Calculated properties

r²SCAN+rVV10 predicts that Pb3Li2Se4 (C2/m) has a hole mass (at 14° from the normal to the ab plane) of 0.28 m_e, a hole mass (along b) of 0.40 m_e and a hole mass (at 14° from a) of 0.45 m_e. r²SCAN+rVV10 gives TlCsSiS3 (P-1) a hole mass (at 9° from a) of 0.81 m_e, a hole mass (at 11° from the normal to the ab plane) of 1.8 m_e and a hole mass (normal to the ac plane) of 2.4 m_e. r²SCAN+U+rVV10 predicts that CrRhBr6 (C2) has a hole mass (at 8° from c) of 2.3 m_e, a hole mass (along b) of 3.2 m_e and a hole mass (at 8° from the normal to the bc plane) of 4.8 m_e. DFT (r2SCAN) gives BeNa6O4 (P63mc) a hole mass (in the ab plane) of 22 m_e and a hole mass (along c) of 14 m_e. DFT (r2SCAN) gives Sr3(BO3)2 (Pnnm) a hole mass (along c) of 1.8 m_e, a hole mass (along b) of 6.1 m_e and a hole mass (along a) of 6.6 m_e. r²SCAN+U predicts that cobalt trifluoride (CoF3) (C2/c) has a hole mass (at 16° from the normal to the bc plane) of 3.6 m_e, a hole mass (along b) of 14 m_e and a hole mass (at 16° from c) of 17 m_e. DFT (r2SCAN) gives RuIn3K3O8 (R-3m) a hole mass (in the ab plane) of 6.5 m_e. r²SCAN+rVV10 gives C5H7N2O3PZn (P21/c) a hole mass (at 5° from [101]) of 3.8 m_e, a hole mass (along b) of 6.3 m_e and a hole mass (at 10° from [10−1]) of 6.7 m_e. DFT (r2SCAN) predicts that V2ZrPbO8 (P-3m1) has a hole mass (in the ab plane) of 2.1 m_e and a hole mass (along c) of 1.6 m_e. DFT (r2SCAN) predicts that KCdCO3F (P-6c2) has a hole mass (in the ab plane) of 7.6 m_e and a hole mass (along c) of 4.5 m_e. DFT (r2SCAN) gives IrRb2O2F4 (C2/m) a hole mass (normal to the bc plane) of 28 m_e. r²SCAN+rVV10 gives C17H15N3O3 (Cc) a hole mass (along a) of 4.0 m_e. r²SCAN+rVV10 predicts that C11H16ClN5O2 (Cc) has a hole mass (along b) of 1.4 m_e, a hole mass (at 9° from [101]) of 22 m_e and a hole mass (at 23° from c) of 39 m_e. DFT (r2SCAN) predicts that CaGeP2O8 (C2/c) has a hole mass (at 25° from the normal to the ab plane) of 1.4 m_e, a hole mass (along b) of 1.8 m_e and a hole mass (at 25° from a) of 7.6 m_e. r²SCAN+rVV10 gives Ba3V2S8 (R-3m) a hole mass (in the ab plane) of 0.50 m_e and a hole mass (along c) of 19 m_e. DFT (r2SCAN) predicts that HfSr2O4 (Pbam) has a hole mass (along b) of 1.7 m_e, a hole mass (along c) of 2.2 m_e and a hole mass (along a) of 6.6 m_e.